DFT results

We ran PBE0-D3(BJ)//ωB97X-D3(BJ) on gaseous NiMe2(tmeda) (name: dimethyl(tetramethylethylenediamine)nickel) and found that its Eel(S = 1) − Eel(S = 0) is 0.32 eV.